First-principles data

MACE-MPA-0 (machine-learned potential) gives the B1 LiH(110) surface (14.2 Å film) a surface energy σ of 0.92 J m-2. DFT (PBEsol) predicts that the ordered Ga0.5Al0.5P(11-20) surface (space group #156) (5.7 Å film) (remark: doubtful: it includes the strain energy of another functional's geometry) has a surface energy σ of 0.90 J m-2. SevenNet-l3i5 (machine-learned potential) predicts that the (11-20) surface of NaYS2 (space group R-3m) (7.9 Å film) has a surface energy σ of 0.78 J m-2. revPBE predicts that the cubic Mg2Sn(111) surface (11.8 Å film) (remark: doubtful: it includes the strain energy of another functional's geometry) has a surface energy σ of 0.43 J m-2. MACE-MPA-0+D3(BJ) (machine-learned potential) gives the Al2CTe(11-20) surface (space group #160) (5.4 Å film) a surface energy σ of 0.86 J m-2. DFT (LDA) gives the B2 PdCu(110) surface (space group #221) (18.8 Å film) (remark: doubtful: it includes the strain energy of another functional's geometry) a surface energy σ of 1.91 J m-2. DFT (PBE) predicts that the ZrSnS4(110) surface (space group #74) (7.6 Å film) has a surface energy σ of 0.33 J m-2. RPBE predicts that the LaO(110) surface (space group #225) (10.8 Å film) (remark: doubtful: it includes the strain energy of another functional's geometry) has a surface energy σ of 1.01 J m-2. DFT (PBEsol) gives the TiO2(001) surface (space group #62) (4.5 Å film) a surface energy σ of 0.80 J m-2. As measured, TiO2 (rutile, P42/mnm) has a mean surface energy of 2.2 J/m² (anhydrous surface). r2SCAN+D3(BJ)+SOC gives the ordered Ga0.8Al0.2Sb(11-20) surface (space group #160) (8.7 Å film) (remark: doubtful: it includes the strain energy of another functional's geometry) a surface energy σ of 0.69 J m-2. PET-MAD-S 1.6 (machine-learned potential) gives the Cd2V2O7(110) surface (space group #12) (5.5 Å film) a surface energy σ of 0.59 J m-2. DFT (PBE) gives the monoclinic Ag2CO3(001) surface (10.0 Å film) a surface energy σ of 0.23 J m-2. DFT (PBEsol) predicts that the (100) surface of rutile HfO2 (space group P42/mnm) (7.2 Å film) has a surface energy σ of 1.45 J m-2. PET-OMat-S (machine-learned potential) predicts that the FeCo2(001) surface (space group #139) (15.9 Å film) has a surface energy σ of 2.69 J m-2. DFT (LDA) predicts that the cubic Cs3AlF6(110) surface (space group #225) (9.8 Å film) (remark: doubtful: it includes the strain energy of another functional's geometry) has a surface energy σ of 0.42 J m-2. DFT (PBEsol) gives the (100) surface of SnCuO2 (space group P4/nmm) (5.7 Å film) a surface energy σ of 0.55 J m-2. PET-OMat-S (machine-learned potential) predicts that the ordered NiGe0.5Si0.5(010) surface (space group #31) (10.7 Å film) has a surface energy σ of 1.54 J m-2. DFT (PBEsol) gives the YSc2InN4(100) surface (space group #119) (9.2 Å film) a surface energy σ of 1.04 J m-2. PET-MAD-S 1.6 (machine-learned potential) predicts that the RuPdGeSi(100) surface (space group #4) (4.8 Å film) (remark: doubtful: the cells may differ in a second way, such as a distortion that only some of them made, so their differences needn't come from the stated change) has a surface energy σ of 1.44 J m-2. PBEsol+D3 gives the Ga3PSb2(100) surface (space group #119) (6.3 Å film) (remark: doubtful: it includes the strain energy of another functional's geometry) a surface energy σ of 0.78 J m-2. DFT (LDA) gives the fcc Cu(001) surface (5.4 Å film) a surface energy σ of 1.97 J m-2. Experiment gives Cu (fcc, Fm-3m) a mean surface energy of 1.7 J/m². PET-MAD-S 1.6 (machine-learned potential) gives the Hf4AgCu(100) surface (space group #12) (22.7 Å film) a surface energy σ of 2.74 J m-2. DFT (PBE) predicts that the ordered CdSe0.5Te0.5(11-20) surface (space group #156) (8.9 Å film) (remark: doubtful: it includes the strain energy of another functional's geometry) has a surface energy σ of 0.16 J m-2. EAM (force field) predicts that the CoCu(100) surface (space group #12) (12.3 Å film) has a surface energy σ of 1.69 J m-2.